Compound	Symmetry	System	Theory	Remark	l = 1 component of the spin population in the atom's PAW sphere [electrons]
monoclinic HfO2	P21/c	Al on Hf's site next to In on Hf's site, charge -1, spin 1/2, about C1 symmetry, nucleus: O with 3 Hf at 2.10 to 2.14 Å and 1 O at 2.15 Å, 2.15 Å from the atom with the most spin	HSE06	this charge is never the stable one	0.320